At the r2SCAN meta-GGA level, a (0 0 1)-oriented orthorhombic BaPaOsIr surface (Pmmn, orthorhombic) shows a vacuum work function of 1.94 eV.
According to GGA-PBE, a (1 1 0)-oriented CsCl-type HfIr surface has a vacuum work function of 4.01 eV.
At the r2SCAN meta-GGA level, a (1 0 0)-oriented orthorhombic IrPtSi surface (Pnma, orthorhombic) shows a vacuum work function of 5.14 eV.
At the GGA-PBE level, a (0001)-oriented trigonal Cu₃ZnTe₄ surface (P-3m1, trigonal) shows a vacuum work function of 4.96 eV.
According to GGA-PBE, the (10-14) surface of Th2CN (R-3m) has a vacuum work function of 1.87 eV.
According to GGA-PBE, a (1 1 0)-oriented cubic Li₂PtSn surface (F-43m, cubic) has a vacuum work function of 3.96 eV.
At the r2SCAN+rVV10 level, a (1 1 0)-oriented cubic HfZrReCu surface (F-43m, cubic) shows a vacuum work function of 4.19 eV.
According to r2SCAN meta-GGA, a (1 0 1)-oriented orthorhombic CaRh₂B₂ surface (Fddd, orthorhombic) has a vacuum work function of 4.13 eV.
At the r2SCAN meta-GGA level, the (11-2) surface of RaPdTl (C2/m) shows a vacuum work function of 2.72 eV.
According to r2SCAN+rVV10, a (0 1 0)-oriented orthorhombic ThCoGa₄ surface (Cmcm, orthorhombic) (non-spin-polarized) has a vacuum work function of 4.32 eV.
At the r2SCAN meta-GGA level, a (2 1 0)-oriented cubic Ca₂NiCu surface (Fm-3m, cubic) (non-spin-polarized) shows a vacuum work function of 2.59 eV.
According to r2SCAN meta-GGA, a (1 0 1)-oriented orthorhombic SrRh₂B₂ surface (Fddd, orthorhombic) has a vacuum work function of 3.71 eV.
According to GGA-PBE, a (1 1 0)-oriented Heusler CuAuZn₂ surface (Fm-3m, cubic) has a vacuum work function of 4.71 eV.
According to GGA-PBE, a (1 0 3)-oriented tetragonal Pd₂ZnH₂ surface (I4/mmm, tetragonal) has a vacuum work function of 4.76 eV.
According to GGA-PBE, a (3 3 1)-oriented fcc scandium surface has a vacuum work function of 3.26 eV. Experiment gives Sc (phase not stated) a work function of 3.5 eV (polycrystal, preferred literature value).
At the r2SCAN meta-GGA level, a (1 2 1)-oriented orthorhombic Dy₃Cu₄Ge₄ surface (Immm, orthorhombic) shows a vacuum work function of 3.97 eV.
According to r2SCAN meta-GGA, a (1 1 0)-oriented CsCl-type LaIn surface (Pm-3m, cubic) has a vacuum work function of 2.97 eV.
According to GGA-PBE, the (211) surface of CaPt (Pm-3m) has a vacuum work function of 3.20 eV.
At the r2SCAN meta-GGA level, a (11-20)-oriented rhombohedral ScMo₆S₈ surface (R-3, rhombohedral) shows a vacuum work function of 5.26 eV.
According to GGA-PBE, a (1 0 0)-oriented cubic CsPt₂ surface (Fd-3m, cubic) has a vacuum work function of 2.82 eV.
According to r2SCAN meta-GGA, a (1 1 0)-oriented B2 IrGa surface has a vacuum work function of 5.05 eV.
According to GGA-PBE, a (1 3 1)-oriented CrB-type zirconium monosilicide surface has a vacuum work function of 3.47 eV.
According to r2SCAN+rVV10, a (1 0 1)-oriented tetragonal LaNiSb₂ surface (P4/nmm, tetragonal) (non-spin-polarized) has a vacuum work function of 4.41 eV.
At the r2SCAN meta-GGA level, a (1 0 0)-oriented orthorhombic RaNiSi surface (Pnma, orthorhombic) (non-spin-polarized) shows a vacuum work function of 3.31 eV.